Task: estimate the HSE06 result for Mg$_2$HgSeTe$_2$ (I$\bar{4}$m2, No. 119).
Answer: calculated lowest direct bandgap 1.596 eV

Q: What does PBE+U give for Eu$_3$Co$_5$Ni$_3$Zn$_4$ (P6$_3$mc, No. 186)?
A: The net spin moment is 0.98 Bohr magnetons per atom.

Task: estimate the PBE result for CoNiF$_4$ (Cmmm, No. 65) (ε$_{biax}$ = +2.4% in the (001) plane).
Answer: largest atomic spin magnetic moment 2.516 μ_B, total energy per atom referenced to zero strain 5.774 meV per atom and ⟨σ$_∥$⟩ (tension positive) 3.198 GPa

Q: What does PBEsol give for alpha-Si3N4 (P31c) (+3% biaxial strain in the (0001) plane, other dimensions held)?
A: The mean nearest-neighbour distance is 1.766 Å, the minimum distance from Si to its nearest neighbors is 1.759 Å and the distance from Si to its farthest first-shell neighbor is 1.789 Å.

Task: estimate the LDA result for Co7Si4 (P-6m2) (spins ferromagnetic).
Answer: net spin moment 0.10 Bohr magnetons per atom

Q: What does LDA give for GaInN$_2$ (P4/mmm, No. 123) (remark: doubtful: it includes the strain energy of another functional's geometry)?
A: The formation energy from the elements is -0.06 eV per atom.

Task: estimate the Stillinger-Weber (force field) result for Cd$_3$ZnSe$_2$Te$_2$ (P3m1, No. 156).
Answer: softest optical mode frequency at q = 0 (negative if unstable) 36.93 cm⁻¹

Q: What does HSE06@PBE give for CsTlF$_3$ (Fm$\bar{3}$m, No. 225) (ε$_{biax}$ = -1% in the (001) plane)?
A: The calculated VBM–CBM gap is 2.64 eV.

Q: What does revPBE give for Al$_4$TeSe$_2$S (Cm, No. 8)?
A: The DOS near E$_F$ (about ±0.2 eV) is 0.046 states/eV per atom.

Task: estimate the r2SCANh result for GaScO$_3$ (R$\bar{3}$c, No. 167).
Answer: calculated lowest direct bandgap 4.709 eV

Q: What does GLLB-SC give for Zn$_8$S$_4$Se$_3$Te (P3m1, No. 156)?
A: The hole effective mass m$_h$* harmonically averaged over directions is 0.325 m_0.

Task: estimate the LDA result for TiSi2O6 (C222).
Answer: calculated lowest direct bandgap 4.111 eV

Q: What does HSE06@PBE give for cubic aluminum monophosphide (ε$_{biax}$ = -3% in the (110) plane)?
A: The calculated VBM–CBM gap is 1.86 eV.
When unstrained AlP (zincblende, F-43m) is measured, the band gap is 2.45 eV (298 K, indirect).

Task: estimate the PBEsol result for Ga$_2$AlPAs$_2$ (I$\bar{4}$m2, No. 119).
Answer: lattice parameter a 3.956 Å, length of lattice vector c 16.76 Å, density ρ 4.396 g/cm^3 and mean nearest-neighbour distance 2.411 Å

Q: What does PBE give for ScBi2FeO6 (R3) (+1.5% uniaxial strain along [0001], other dimensions held) (remark: not the ground state)?
A: The calculated VBM–CBM gap is 1.14 eV.

Task: estimate the vdW-DF-C09 result for WV$_3$O$_8$ (C2/m, No. 12).
Answer: DOS near E$_F$ (about ±0.4 eV) 0.511 states/eV per atom, spin polarization around the Fermi energy 78.47 % and largest atomic spin magnetic moment 1.510 μ_B

Task: estimate the r2SCAN result for GaAl3As3P (R3m).
Answer: bulk modulus 79 GPa

Task: estimate the HSE06 result for GaScInN$_3$ (P3m1, No. 156).
Answer: calculated lowest direct bandgap 2.675 eV

Task: estimate the r2SCAN result for HfTi3O8 (Cm) (-1% biaxial strain in the (100) plane).
Answer: calculated VBM–CBM gap 2.65 eV

Task: estimate the LDA result for TaNbP$_2$ (Pmm2, No. 25) (remark: doubtful).
Answer: mean Fermi speed 3.351 10⁵ m/s

Task: estimate the PBEsol result for Na3VO4 (I-42m) (+1.6% biaxial strain in the (001) plane).
Answer: total energy per atom referenced to zero strain 1.032 meV per atom and ⟨σ$_∥$⟩ (tension positive) 0.762 GPa

Q: What does PBE+U give for Na4Fe3ZnF12 (Im-3m)?
A: The formation energy from the elements is -2.68 eV per atom.

Task: estimate the HSE06@PBE result for a free-standing 2D crystal of In$_6$TeS$_2$Se$_3$ (remark: doubtful).
Answer: electron affinity (EA) 4.18 eV

Task: estimate the MEAM (force field) result for hcp Cu (P63/mmc) (+1% biaxial strain in the (11-20) plane) (remark: without LO-TO splitting).
Answer: highest phonon wavenumber at q = 0 (without LO–TO splitting) 208 cm⁻¹